DFT results

gas-phase dissociative electron attachment e⁻ + BH2(tBu) → BH(tBu)⁻ + H; r²SCAN-D4//ωB97X-D3(BJ) (remark: not checked against measurements; a ground state's spin is unsure); thermodynamic energy threshold E_thr at 0 K 4.19 eV
non-crystalline InGaZnO4 formed by cooling at 270 kelvin per picosecond, Zn atom (bonded to 4 O; 2.81 Å from the defect) at an O vacancy holding one H (charge +1; as H on metal; the missing O was bonded to 2 In and 2 Zn; nearest metals In at 1.9 Å, In at 2.4 Å, Zn at 2.8 Å, Zn at 2.8 Å and Zn at 3.0 Å); DFT (r2SCAN) (remark: not checked against measurements; a learned potential made the glass; without the cell's charged background, about 0.2 eV higher per unit of positive charge; with the core hole its sign may differ); initial-state chemical shift of the Zn 1s binding energy from its mean in the defect-free film 0.57 eV; initial-state zinc 1s core-electron binding energy minus that of the same atom without the defect 0.22 eV
amorphous In-Ga-Zn-O (In:Ga:Zn = 1:3:2), Zn atom (bonded to 4 O; 3.51 Å from the defect) at interstitial H (charge -1; as H on metal; nearest metals Ga at 1.5 Å, Zn at 2.5 Å, In at 2.5 Å, Ga at 3.0 Å and Zn at 3.4 Å); LAK on r²SCAN geometries (remark: such values missed their lab check; a learned potential made the glass; usually not the lowest form at this charge); ⁶⁷Zn C_Q 24.4 MHz
rhombohedral MoS2, Na_Mo, at the chemical-potential limit giving the lowest formation energy, Δμ(Na) = -1.89 eV, Δμ(Mo) = -2.72 eV (elemental references); r²SCAN+rVV10 with HSE06 band edges (remark: an unsure finite-size correction; not checked against measurements); charge-state -3 formation energy (EF at the VB maximum) 7.25 eV
bare tungsten(110), MoCl5 adsorbed on a full inhibitor layer of trimethoxy(propyl)silane (bound by Si(nPr)(OMe)3 → SiC5H13O2* + CH2O* + ½ H2; 2.0 per nm²), 1.48 nm² surface unit cell; transition-state theory on rev-vdW-DF2//r²SCAN+rVV10 (remark: not checked against measurements; the reference layer relaxed to a lower form; with estimated vibrations); activation energy for molecular desorption from the Arrhenius equation at 400 °C 2.29 eV; log10 of the molecular desorption rate constant in s⁻¹ at 250 °C -3.5; log10 of the molecular desorption rate constant in s⁻¹ at 400 °C 1.5; log10 of the molecular desorption rate constant in s⁻¹ at 550 °C 4.6
monoclinic P21/c Hf0.5Zr0.5O2 with 3.12% Ge substitution on the cation sublattice and 1.56% uncompensated vacancies on the O sublattice, zero stress, one Zr16Hf15GeO63 special quasirandom structure (SQS); DFT-LDA (remark: not checked against measurements); relative energy with respect to the ferroelectric Pca2_1 phase -31.6 meV per formula unit
bare cobalt(0001), reaction Ru(EtCp)2 → C14H17Ru* + H* (by C-H scission; Ru(EtCp)2 = bis(ethylcyclopentadienyl)ruthenium) at a full inhibitor layer of bis(dimethylamino)dimethylsilane (bound by SiMe2(NMe2)2 → SiC6H17N2* + ½ H2; 0.7 per nm²), 1.47 nm² surface unit cell, gas-phase pressure of 10 Pa; transition-state theory on r²SCAN+rVV10 (remark: not checked against measurements; no path to this product was searched; the inhibitors move aside, over an unknown barrier; with estimated vibrations); log kb (base 10, backward reaction, s⁻¹) at 250 °C -1.9
B4 OZn, V_Zn–N_O pair, charge -2, spin 1/2, about Cs symmetry, nucleus: N with 3 Zn at 1.90 to 1.91 Å, part of the defect and with the most spin; r²SCAN on HSE06 geometries; quadrupolar coupling constant CQ for nitrogen-14 4.69 MHz; site spin magnetisation (Voronoi-cell integration) 0.880 electrons
wurtzite AlN with 41.7% Sc on the cation sublattice, (0001) epitaxial film, -2% biaxial strain, alloy modeled by one Al28Sc20N48 SQS; r²SCAN+rVV10 (remark: the same calculation in HSE06 missed its lab check); theoretical E_gap (counting any defect levels) 3.79 eV
isolated slab with 8 metal-atom layers built from bulk ferroelectric Pca21 ZrO2 in the (110) orientation, P ∥ c, 4 H2O(ads) per face, 37 Å² cell; PBEsol on r²SCAN+rVV10 geometries (remark: not checked against measurements; some molecules are loosely bound and turn easily; sensitive to the arrangement of H); absolute difference in E_vac between the top and bottom surfaces 0.00 eV
R3m phase of InGaZnO4 with germanium impurities occupying 6.25% of the gallium lattice sites (7.7×10²⁰ per cm³), crystalline, Ga and Zn in distinct layers, ordered neutral dopants, lattice constants fixed at pristine r2SCAN values, SOC neglected; LAK on r²SCAN geometries (remark: the same calculation in HSE06 missed its lab check); theoretical Δ(EC − EV) of the pristine host with the same density n of jellium-compensated electrons 0.010 eV; absorption-edge upshift ΔE (undoped host + jellium, same electron concentration n) 0.990 eV; electron optical mass in the jellium-doped pure host at equal carrier density 0.393 mₑ; bare plasma frequency ωp of the dopant-free host with equally many electrons in jellium 1.64 eV
unimolecular decomposition of CrO3(g) to CrO2(g) and O(g); ωB97M-V//ωB97X-D3(BJ) (remark: not checked against measurements; unsure, as CCSD(T) disagrees; the double hybrid and the other functionals disagree); bond dissociation energy at 0 K 3.91 eV
O-precovered Ru(0001) (0.25 ML, hcp sites, 2×2), Si atom (in Cl2Si; bonded to 2 Cl, and to O and Ru of the surface) of reacted SiCl4 (split into Cl2Si (on O and Ru) and 2 × Cl (on Ru)), coverage = 0.99/nm2; r²SCAN ΔSCF on r²SCAN+rVV10 geometries (remark: its lab check passed, but had no case like this; other products may be lower); Si 2p3/2 core-level binding energy (CLBE, Fermi-level reference, aligned to one measured peak) 100.80 eV
gaseous TeO2(OH), name: hydroxodioxotellurium; ωB97X-D3(BJ); shortest center-to-ligand Te-O distance 1.774 Å; maximum centre-to-ligand Te–O distance 1.934 Å; θ_min(O–Te–O) 98 °; largest O–Te–O bond angle 101 °
Ir(acac)(CO)2/Ir(211), acac: acetylacetonate; detailed balance with unit sticking on optB88-vdW//rev-vdW-DF2 (remark: the same calculation in rev-vdW-DF2 missed its lab check on binding energies); log10 of the desorption rate constant in s⁻¹ at 200 °C -26.9; log10 of the desorption rate constant in s⁻¹ at 300 °C -19.1; log10 of the desorption rate constant in s⁻¹ at 400 °C -13.6
the gas-phase reaction PBr3 + H2O → PBr2(OH) + HBr; r²SCAN-D4//PBE0-D3(BJ) (remark: not checked against measurements; the barrier from the reactants' complex may be much higher); one-step enthalpic barrier at 298 K, measured from the isolated reactants 153.9 kJ mol⁻¹